Q: What does HSE give for MgCdNb2S7 (C2) (remark: doubtful: the cell and its end members may not have kept one structure)?
A: The energy of mixing from Mg2Nb2S7 and Cd2Nb2S7 in the C2/m structure is 8.834 meV/atom.